Simulation summary

N2 Na1 P1 in Fd-3m / vdW-DF-cx / theoretical direct gap Eg,dir: 0.361 eV
enargite Cu3AsS4, +1% biaxial strain parallel to (100) / BEEF-vdW / density of electronic states g(E) within roughly 0.4 eV on either side of the Fermi level: 0.175 states/eV per atom
Heusler MnPd2In, +1.5% biaxial strain parallel to (001) / DFT (PBEsol) / minimum optical phonon frequency ω_min at the Γ point (imaginary modes negative): 114.8 cm-1
Pt6 Sb1 Zn1 in Fm-3m / HSE06 hybrid DFT / density of electronic states g(E) within roughly 0.2 eV on either side of the Fermi level: 0.473 states/eV per atom
Bi1 Co4 In4 Sb3 in P-43m, +2% [110] uniaxial strain, lateral dimensions fixed / PET-OMat-S (machine-learned potential) / strain-induced change in total energy: 3.136 meV per atom / σ (uniaxial, tension positive): 2.411 GPa
Sr2ZnPbTe4 in P2/m / r2SCAN meta-GGA / mean bond length between the Zn site and its 6 nearest neighbours: 3.054 Å
SnC (tin carbide) in Imm2, lattice parameters set to GeC values / PET-MAD-S 1.6 (machine-learned potential) (remark: without LO-TO splitting) / top zone-centre optical mode: 1337 cm-1
Ge1 O4 Pt1 in Cmmm / MACE-MPA-0 (machine-learned potential) / minimum optical phonon frequency ω_min at the Γ point (imaginary modes negative): 74.61 cm-1
Ga5 In1 Se3 Te3 in Cm, +2% uniaxial deformation along [010] / HSE06+D3(BJ) / cell volume per atom: 27.0 Å3/atom
rocksalt cadmium sulfide, +1% biaxial strain parallel to (001) / AM05 / strain-induced change in total energy: 1.962 meV per atom / mean in-plane stress σ∥ (positive = tensile): 1.538 GPa
Be2 Cd1 S2 Se1 in Imm2 / HSE06 hybrid DFT / theoretical direct gap Eg,dir: 2.647 eV
As1 In1 Pt5 in P4/mmm / HSE06 hybrid DFT / density of electronic states g(E) within roughly 0.2 eV on either side of the Fermi level: 0.102 states/eV per atom
Fe1 Ni2 Te3 in R-3c / r²SCAN+rVV10 / density of electronic states g(E) within roughly 0.4 eV on either side of the Fermi level: 0.758 states/eV per atom / DOS spin polarization near EF: -19.75 % / max. atomic spin moment ms: 2.924 μ_B
Zn2GaPN4 in I-4, +3% biaxial strain in the (001) plane / HSE06 hybrid DFT / εzz (z normal to the (001) plane): -3.466 %
Al2 Ca1 Te4 in P4/nbm, +1% biaxial strain parallel to (001) / DFT (PBEsol) / minimum optical phonon frequency ω_min at the Γ point (imaginary modes negative): 47.99 cm-1
MgCdZn2Se4 in I-42m / DFT (PBEsol) / electron effective mass m*: 0.11 m_e
W2Mo2Se5Te3 in P3m1 / rVV10 / heat of formation: -0.33 eV atom⁻¹
As4 Cd1 Mg1 in F222 / HSE06 hybrid DFT (remark: doubtful: it includes the strain energy of another functional's geometry) / ΔE_mix vs. I4122 CdAs2 and I4122 MgAs2: 0.272 meV per atom
Cu2 Ta1 in I4/mmm / HSEsol / cell volume per atom: 13.6 Å3/atom
Al4 Mg4 Mn3 Ru1 in Immm / MACE-MPA-0 (machine-learned potential) / G_Hill: 45.47 GPa / polycrystalline Young's modulus (Hill): 111.3 GPa / highest zone-center phonon frequency of the computed cell: 341.8 cm-1 / ΔE_mix vs. Pmmm MgRuAl and Pmmm MgMnAl: -19.38 meV per atom / ν_VRH: 0.224 / longitudinal sound velocity vl (polycrystalline): 6.070 km s⁻¹
Ca4 Mg1 S1 Te4 in Immm / HSE06 hybrid DFT (remark: doubtful: the cell and its end members may not have kept one structure) / ΔE_mix vs. Immm Ca4MgS5 and Immm Ca4MgTe5: 33.00 meV per atom
Y4O4I3Br in Cm / DFT-LDA / cell volume per atom: 23.7 Å3/atom
rutile vanadium dioxide in P42/mnm / r2SCAN meta-GGA (remark: without LO-TO splitting) / top zone-centre optical mode: 645 cm-1; vs lab value: VO2 (low-temperature phase, P21/c): highest zone-centre phonon = 710 cm⁻¹ (infrared-active, E perpendicular to a_m, infrared spectroscopy)
Co1 Rh4 in C2/m / PBEsol+SOC / density of electronic states g(E) within roughly 0.4 eV on either side of the Fermi level: 1.340 states/eV per atom / max. atomic spin moment ms: 1.670 μ_B / maximum magnitude of the site-projected orbital moment: 0.076 μ_B